crystal & system & theory & remark & result \\
\hline
the reaction cyclo[BBB]* → BBB* on Ir(211) & - & rev-vdW-DF2 & this method missed its lab check; no saddle, as the path falls straight to the products; the top lies below the separated reactants or products & maximum energy along the proposed reaction path, relative to the adsorbed reactant -0.04 eV \\
elementary step CH$_{3}$NC(CH$_{3}$)NCH* + * → CH$_{3}$NC(CH$_{3}$)NC* + H* on Rh(111) & - & rev-vdW-DF2 & this method missed its lab check; no saddle, as the path falls straight to the products & maximum energy along the proposed reaction path, relative to the adsorbed reactant 0.59 eV \\
P2* → 2 P* on Mo(110) & - & r2SCAN+rVV10//rev-vdW-DF2 & the same calculation in rev-vdW-DF2 missed its lab check; no saddle was found on the path & maximum energy along the proposed reaction path, relative to the adsorbed reactant 0.00 eV \\
the reaction Cu(hfac)2* → Cu(hfac)* + hfac* on Al-terminated θ-CuAl2(001) precovered with 0.5 hfac per nm² & 1.83 nm² cell, hfac: hexafluoroacetylacetonate & optB88-vdW//rev-vdW-DF2 & the same calculation in rev-vdW-DF2 missed its lab check on clean surfaces' barriers; an adsorbed state may be short-lived; it may split as it lands; the surface itself rearranges; no saddle was found on the path; the top lies below the separated reactants or products & maximum energy along the proposed reaction path, relative to the adsorbed reactant -0.03 eV \\
dissociation of Ni(cyclo[CCHCHCHCH])* into Ni* and cyclo[CCHCHCHCH]* on the Al/Ni-terminated NiAl(110) surface & - & rev-vdW-DF2 & this method missed its lab check; no saddle was found on the path & maximum energy along the proposed reaction path, relative to the adsorbed reactant 0.96 eV \\
the reaction SiBrI3* → SiI3* + Br* on Si-terminated TiSi(210) (axes b < c < a) & - & optB88-vdW//rev-vdW-DF2 & the same calculation in rev-vdW-DF2 missed its lab check; an adsorbate has partly split; it probably has a faster way to split; no saddle was found on the path & maximum energy along the proposed reaction path, relative to the adsorbed reactant 0.22 eV \\
the reaction SiH2Br2* → SiHBr2* + H* on Si-terminated C54-TiSi2(111) & - & RPBE//rev-vdW-DF2 & no saddle, as the path falls straight to the products; the reactant is unbound in this method, so this means little; the top lies below the separated reactants or products & maximum energy along the proposed reaction path, relative to the adsorbed reactant -0.12 eV \\
the reaction Ta(NH2)I3* → Ta(NH)I3* + H* on N-terminated ε-TaN(10-11) & - & optB88-vdW//rev-vdW-DF2 & the same calculation in rev-vdW-DF2 missed its lab check; the barrier may be far too high, as the path may not begin at the reactant's lowest pose; no saddle was found on the path; a reactant or product has no intact minimum; further bonds break past the saddle & maximum energy along the proposed reaction path, relative to the adsorbed reactant 0.78 eV \\
SiCl$_{2}$N(CH$_{3}$)$_{2}$* → N(CH$_{3}$)$_{2}$* + SiCl$_{2}$* on the Si-terminated (10$\bar{1}$1) surface of hexagonal MoSi$_{2}$ & - & optB88-vdW//rev-vdW-DF2 & the same calculation in rev-vdW-DF2 missed its lab check; no saddle was found on the path & maximum energy along the proposed reaction path, relative to the adsorbed reactant 0.43 eV \\
reaction Al(C2H5)2(Cp)* → Al(C2H5)2* + (Cp)* on Al/Co-terminated CoAl(110) & - & optB88-vdW//rev-vdW-DF2 & the same calculation in rev-vdW-DF2 missed its lab check; the program warned about an electronic state; no saddle was found on the path & maximum energy along the proposed reaction path, relative to the adsorbed reactant 0.40 eV; E$_{a}$,app along the proposed path (gas-phase reactant as reference) -2.40 eV \\
dissociation of adsorbed SiH$_{3}$Cl into adsorbed SiH$_{3}$ and an adsorbed Cl atom on Si-terminated IrSi(011) (axes b < a < c) & - & optB88-vdW//rev-vdW-DF2 & the same calculation in rev-vdW-DF2 missed its lab check; no saddle, as the path falls straight to the products; further bonds break past the saddle; the top lies below the separated reactants or products & maximum energy along the proposed reaction path, relative to the adsorbed reactant -0.01 eV; E$_{a}$,app along the proposed path (gas-phase reactant as reference) -0.43 eV \\
the reaction ScCp3* → ScCp2* + (Cp)* on Al/Sc-terminated Al3Sc(111) & - & r2SCAN+rVV10//rev-vdW-DF2 & the same calculation in rev-vdW-DF2 missed its lab check; no saddle, as the path falls straight to the products & maximum energy along the proposed reaction path, relative to the adsorbed reactant 0.10 eV; E$_{a}$,app along the proposed path (gas-phase reactant as reference) -1.38 eV \\
the reaction Al(CH3CH(CH2)CH3)2(Cp)* → Al(CH3CH(CH2)CH3)2* + (Cp)* on Al-terminated γ-TiAl(110) & - & r2SCAN+rVV10//rev-vdW-DF2 & the same calculation in rev-vdW-DF2 missed its lab check; no saddle was found on the path; the slab's lower magnetic state isn't used; the top lies below the separated reactants or products & maximum energy along the proposed reaction path, relative to the adsorbed reactant -0.02 eV; E$_{a}$,app along the proposed path (gas-phase reactant as reference) -0.98 eV \\
elementary step SiH$_{2}$I* + * → SiH$_{2}$* + I* on tetragonal WSi$_{2}$(112) with Si termination & - & RPBE//rev-vdW-DF2 & no saddle, as the path falls straight to the products & maximum energy along the proposed reaction path, relative to the adsorbed reactant 0.34 eV \\
the reaction SiHI3* → SiHI2* + I* on Si-terminated ZrSi2(021) (axes c < a < b) & - & rev-vdW-DF2 & this method missed its lab check; no saddle, as the path falls straight to the products & maximum energy along the proposed reaction path, relative to the adsorbed reactant 0.10 eV; E$_{a}$,app along the proposed path (gas-phase reactant as reference) -0.72 eV \\
the reaction AlClI2* → AlI2* + Cl* on Al-terminated Al3Ta(110) & - & RPBE//rev-vdW-DF2 & no saddle was found on the path & maximum energy along the proposed reaction path, relative to the adsorbed reactant 0.30 eV; E$_{a}$,app along the proposed path (gas-phase reactant as reference) -1.26 eV \\